Computed values

HSEsol gives a freestanding sheet of HfSeTe (P21/m, no. 11) (number of layers: 1) a theoretical bandgap of 0.45 eV. HSE predicts that the (11-20) ZnIrLa surface (P-6m2, no. 187) (t_film = 10.8 Å) has a theoretical bandgap of 0.00 eV. HISS gives the (10-11) Zn2Au2Pd surface (R-3m, no. 166) (t_film = 10.8 Å) a theoretical bandgap of 0.00 eV. GGA-PBEsol predicts that the (110) AlInAsSb surface (Pmn21, no. 31) (t_film = 11.2 Å) has a theoretical bandgap of 1.01 eV. r2SCAN+rVV10 predicts that Co2RhRb2S4 (Fmmm, no. 69) has a theoretical bandgap of 0.66 eV. HISS+SOC predicts that the (010) Al2Ga3As3Sb2 surface (Cm, no. 8) (t_film = 4.1 Å) has a theoretical bandgap of 2.32 eV. GGA-PBEsol predicts that the (010) InCuMgTe3 surface (Cm, no. 8) (t_film = 6.6 Å) has a theoretical bandgap of 0.69 eV. HSE gives a film with its surfaces parallel to the (100) planes of GaNi4Pt4 (thickness: approx. 8 Å, indexing: ordered cell, substitution: Co for outermost Ni) a theoretical bandgap of 0.00 eV. HSE gives the (001) surface of NaSO4 (P-1) (11.5 Å film) a theoretical bandgap of 6.77 eV. HSE gives Ni6Ag2CoCu3Sn4 (Cm) a theoretical bandgap of 0.00 eV. ωB97X predicts that CdZnMg4O6 (C2, no. 5) has a theoretical bandgap of 8.61 eV. HSEsol gives the (100) Co3Si surface (Pmmn, no. 59) (t_film = 4.0 Å) a theoretical bandgap of 0.00 eV. In the lab, bulk Co3Si (phase not stated) shows a band gap of 0 eV (metallic, no gap).